Computed values

1. Ge4TeSe3 (R3m): MACE-MPA-0 (machine-learned potential) second-order elastic constant C44 17.50 GPa, highest Γ-point phonon frequency of the simulation cell 156.1 cm^-1, enthalpy of mixing ΔH_mix from the R3m end members GeTe and GeSe 12.46 meV per atom, Poisson's ratio ν_H in the Hill approximation 0.311, isotropic aggregate V_P 3.155 km s⁻¹, polycrystalline shear wave velocity 1.654 km s⁻¹
2. orthorhombic HfTi2N3 (hafnium titanium nitride) (#71), (001)-oriented surface, 4.6 Å thick film: DFT (PBE) γ_surf 2.76 J/m²
3. monoclinic Mo3SeS5 (#8): GFN1-xTB (tight binding) (remark: doubtful: it relaxed to a cell whose proportions differ from the given one's by over 8%) calculated electronic band gap 1.05 eV
4. rock-salt SnTe(001) surface (#225), 12.6 Å thick film: DFT-LDA conduction band minimum below the vacuum level 3.92 eV; vs measured: SnTe (Fm-3m): electron affinity = 4.2 eV (8e+20 carriers per cm³, from Al-Al2O3-SnTe junction, tunnelling)
5. orthorhombic HfTiV2O8 (hafnium titanium vanadium oxide) (#21): MACE-MPA-0 (machine-learned potential) highest Γ-point phonon frequency of the simulation cell 761.7 cm^-1
6. monoclinic Na2Cu4S3 (sodium copper sulfide) (#12), neutral S vacancy defect (VS) (site 3 of 3), simulation box of 36 atoms: DFT (PBEsol) (remark: doubtful: it relaxed to a cell whose proportions differ from the given one's by over 8%) calculated maximum bandgap in the neighbourhood of the Fermi energy 0.289 eV, calculated ε(lowest unoccupied) − ε(highest occupied) 0.289 eV
7. rhombohedral Sc2InGaO6 (scandium indium gallium oxide) (#146): r2SCAN meta-GGA enthalpy of formation -2.86 eV/atom
8. orthorhombic HfTaSi (hafnium tantalum silicide) (#38), (010)-oriented surface, 5.3 Å thick film: DFT (PBE) average nearest-neighbor distance ⟨d_NN⟩ 2.649 Å, slab thickness between the outermost nuclei 3.637 Å, shortest interatomic distance 2.521 Å